DFT results

transition-state theory on rev-vdW-DF2//r2SCAN+rVV10 gives HfI4 adsorbed on a full inhibitor layer of acetic acid (bound by AcOH + OH* → C2H3O2* + H2O; 3.4 per nm²), less one molecule per cell, on amorphous SiO2 with 4.1 OH per nm² (1.45 nm² cell, gas at 10 Pa) (remark: not checked against measurements; one patch of a glass that a learned potential made; the slab has a lower form; with estimated vibrations) a log₁₀ of the equilibrium fractional surface coverage of the undissociated molecule at 250 °C, reactions excluded of -3.2.

transition-state theory on rev-vdW-DF2//r2SCAN+rVV10 predicts that MoCl5 adsorbed on a full inhibitor layer of acetylacetone (enol) (bound by Hacac + OH* → C5H7O2* + H2O; 3.6 per nm²), less one molecule per cell, on a-Al2O3 with a surface OH coverage of 7.2 per nm² (1.11 nm² cell, gas at 10 Pa) (remark: not checked against measurements; a better pose may have been missed; one patch of a glass that a learned potential made; the adsorbed precursor has a lower state, perhaps behind a barrier; the slab has a lower form; with estimated vibrations) has a log₁₀ of the equilibrium fractional surface coverage of the undissociated molecule at 400 °C, reactions excluded of -8.9.

transition-state theory on HSE06-D3(BJ)//r2SCAN+rVV10 predicts that dicarbonyl(cyclopentadienyl)cobalt adsorbed on amorphous Si3N4 with 4.3 NH2 and 4.3 NH per nm² (1.16 nm² cell, gas at 10 Pa) (remark: not checked against measurements; one patch of a glass that a learned potential made; the slab has a lower form) has a log₁₀ of the equilibrium fractional surface coverage of the undissociated molecule at 250 °C, reactions excluded of -6.0.

transition-state theory on r2SCAN+rVV10 predicts that HfI4 adsorbed on a full inhibitor layer of butylphosphonic acid (bound by BuPO3H2 → PC4H10O3* + ½ H2; 5.7 per nm²) on Ru (0001), bare (1.57 nm² cell, gas at 10 Pa) (remark: not checked against measurements; the reference layer relaxed to a lower form; with estimated vibrations) has a log₁₀ of the equilibrium fractional surface coverage of the undissociated molecule at 250 °C, reactions excluded of -8.8.

transition-state theory on rev-vdW-DF2//r2SCAN+rVV10 gives MoCl5 adsorbed on a full inhibitor layer of acetylacetone (enol) (bound by Hacac → C5H7O2* + ½ H2; 2.7 per nm²), less one molecule per cell, on W (110), bare (1.48 nm² cell, gas at 10 Pa) (remark: not checked against measurements; with estimated vibrations) a log₁₀ of the equilibrium fractional surface coverage of the undissociated molecule at 400 °C, reactions excluded of 0.0.

transition-state theory on optB88-vdW//r2SCAN+rVV10 gives tricarbonyl(trimethylenemethane)ruthenium adsorbed on a full inhibitor layer of 3-hexyne (bound by hexyne + H* → C6H11*; 2.5 per nm²) on a-HfO2 with a surface OH coverage of 6.7 per nm² (1.19 nm² cell, gas at 10 Pa) (remark: not checked against measurements; one patch of a glass that a learned potential made; with estimated vibrations) a log₁₀ of the equilibrium fractional surface coverage of the undissociated molecule at 250 °C, reactions excluded of -6.9.

transition-state theory on optB88-vdW//r2SCAN+rVV10 predicts that butanethiol adsorbed on clean (001) surface of C54-TiSi2 (1.57 nm² cell, gas at 10 Pa) (remark: not checked against measurements; the slab has a lower form) has a log₁₀ of the equilibrium fractional surface coverage of the undissociated molecule at 250 °C, reactions excluded of -0.7.

transition-state theory on r2SCAN+rVV10 gives H2O adsorbed on a full inhibitor layer of methanethiol (bound by MeSH → CH3S* + ½ H2; 6.1 per nm²) on Cu (111), bare (1.48 nm² cell, gas at 10 Pa) (remark: this method missed its lab check on layers' densities and losses) a log₁₀ of the equilibrium fractional surface coverage of the undissociated molecule at 250 °C, reactions excluded of -7.3.

transition-state theory on r2SCAN+rVV10 gives butanal adsorbed on AlN(0001) fully covered by NH2 and NH3 in a 3:1 ratio, one per top Al site (1.00 nm² cell, gas at 10 Pa) (remark: not checked against measurements; a lower, reacted state exists; the polar slab has an unscreened field) a log₁₀ of the equilibrium fractional surface coverage of the undissociated molecule at 250 °C, reactions excluded of -8.2.

transition-state theory on rev-vdW-DF2//r2SCAN+rVV10 predicts that bis(cyclopentadienyl)cobalt adsorbed on bare Co(0001) (0.84 nm² cell, gas at 10 Pa) (remark: this method missed its lab check on desorption; crowded by its periodic images; the adsorbed molecule has a nearly broken bond) has a log₁₀ of the equilibrium fractional surface coverage of the undissociated molecule at 250 °C, reactions excluded of -0.3.

transition-state theory on optB88-vdW//r2SCAN+rVV10 predicts that hexafluoroacetylacetone (enol) adsorbed on bare Mo(110) (1.12 nm² cell, gas at 10 Pa) (remark: not checked against measurements) has a log₁₀ of the equilibrium fractional surface coverage of the undissociated molecule at 250 °C, reactions excluded of 0.0.